First-principles data

With PBE, we obtain for Al<sub>4</sub>CuIr in P4/mmm, #123 a density of states within about 0.2 eV of the Fermi level of 0.416 states/eV per atom. With LAK, we obtain for Pb<sub>2</sub>MgSr<sub>2</sub>O<sub>7</sub> in P-42<sub>1</sub>m, #113 (remark: doubtful: it includes the strain energy of another functional's geometry) a formation energy of -1.99 eV per atom. Calculations on a sheet of Hf2N2ClBr with HSE06@PBE (remark: doubtful) yield an electron affinity of 3.74 eV. Calculations on cubic ZrSrO<sub>3</sub> in Pm-3m, #221 with HSEsol yield a calculated band gap of 4.81 eV. With PBEsol, we obtain for rutile HfO<sub>2</sub> ((001) plane strained biaxially by +1.6%) a lowest optical phonon at the zone centre (negative if imaginary) of 97.24 cm⁻¹, a mean electronic relative permittivity of 4.703, a long-wavelength refractive index (mean over directions) of 2.169 and a birefringence (extraordinary less ordinary index) of 0.132. Experiment gives unstrained HfO2 (phase not stated) an electronic permittivity of 4 (refractive index squared) and a refractive index of 1.95 (infrared). With PBE, we obtain for RuCo2NiSi8 in P2/m (-3.6% biaxial strain in the (100) plane, other dimensions held) a mean distance to the nearest neighbour of 2.272 Å, a shortest distance from Co to its first shell of neighbours of 2.236 Å and a longest distance from Co to its first shell of neighbours of 2.287 Å. With LDA, we obtain for MgCu<sub>2</sub>SiO<sub>4</sub> in P-3m1, #164 (at a pressure of 3 GPa) (remark: doubtful) a density of states within about 0.2 eV of the Fermi level of 0.288 states/eV per atom. Calculations on kesterite-type SnZnCu<sub>2</sub>S<sub>4</sub> (uniaxial strain ε = +1.5% along [001]) with GLLB-SC yield a calculated smallest direct gap of 1.157 eV. Calculations on Ge2SnSiO8 in Pm (-1% biaxial strain in the (001) plane) with PBEsol yield a longest distance from Ge to its first shell of neighbours of 1.925 Å and a strain normal to the (001) plane of 1.165 %. Calculations on Cd<sub>2</sub>Al in I4/mmm, #139 (same cell size and shape as AlAu<sub>2</sub>) with AM05 (remark: doubtful) yield a mean Fermi velocity of 12.92 10⁵ m/s. With PBE+D4, we obtain for ordered Ga<sub>0.8</sub>Al<sub>0.2</sub>As<sub>0.2</sub>P<sub>0.2</sub>Sb<sub>0.6</sub> in Cm, #8 (uniaxial strain ε = -3% along [001]) (remark: doubtful: it includes the strain energy of another functional's geometry) an energy relative to the unstrained cell of 2.323 meV/atom. Calculations on a freestanding sheet of NbSSe with PBEsol yield a lattice constant a of 3.362 Å, a mean distance to the nearest neighbour of 2.499 Å and a height between the outermost atoms of 3.219 Å. With SevenNet-0+D3(BJ) (machine-learned potential), we obtain for NaLiMn3O6 in C2 a volume of 11.0 Å³ per atom. With PBE, we obtain for VWO<sub>4</sub> in Pmma, #51 (under uniaxial strain of +1% in the [100] direction, other dimensions fixed) a magnetic moment of 0.22 μB per atom. With r²SCAN+rVV10, we obtain for PbCdI4 in P3m1 a shear modulus (Hill average) of 7.68 GPa, a Young's modulus (Hill average) of 19.93 GPa, an elastic constant C11 of 33.71 GPa, an elastic constant C12 of 14.51 GPa and an elastic constant C13 of 8.84 GPa. With PBE, we obtain for FeSb2 in Pnnm a formation energy of -0.03 eV per atom. Experimentally, it has a formation enthalpy of -15.1 kJ/mol (298 K). Calculations on FeSi in C2/m, #12 with PET-OMat-S (machine-learned potential) yield an energy relative to the P213 structure of 183.8 meV/atom. With PBEsol, we obtain for NiRu in C2/m, #12 (same cell size and shape as RuRh) a mean distance to the nearest neighbour of 2.607 Å and a mean distance from the Ni site to its 12 nearest neighbours of 2.669 Å. Calculations on In3PAsSb in P3m1 with PBE+D3 yield a volume of 30.0 Å³ per atom. With PBE, we obtain for ordered Cd<sub>0.5</sub>Zn<sub>0.5</sub>Te in P3m1, #156 a calculated band gap of 0.62 eV. Calculations on Ti<sub>2</sub>SnPb<sub>3</sub>O<sub>9</sub> in P4/mmm, #123 with PBEsol (remark: without LO-TO splitting) yield a highest zone-center phonon of 771 cm⁻¹. Calculations on pyrite-type NiAs2 in Pa-3 with PBE yield a lowest optical phonon at the zone centre (negative if imaginary) of 98.24 cm⁻¹. With r²SCAN, we obtain for SnCdSSe in P4/mmm, #123 a density of states within about 0.2 eV of the Fermi level of 0.149 states/eV per atom. With EAM (force field), we obtain for MoCo9 in P-6m2 a volume of 11.7 Å³ per atom.